Calculated properties

Compound; Symmetry; Theory; Result
InTi4Se8; R-3m; r2SCAN+rVV10; "second-order elastic constant C11 114 GPa; second-order elastic constant C12 23.8 GPa; second-order elastic constant C13 11.3 GPa; second-order elastic constant C33 31.9 GPa; second-order elastic constant C44 19.5 GPa; second-order elastic constant C14 -6.3 GPa"
weberite-type Pr3NbO7; -; r²SCAN; energy spacing of the two uppermost valence bands 0.03 eV
Ca2Cu2Si; C2/c; r²SCAN; "hyperbolic bandwidth 0.00 eV; mean imaginary part of the interband dielectric function from 800 to 2500 nm 39"
NaLi2CuS2; Ibam, no. 72; r²SCAN; "average Bader charge of Na 0.83 e; average Bader charge of Li 0.89 e; average Bader charge of Cu 0.30 e; average Bader charge of S -1.45 e"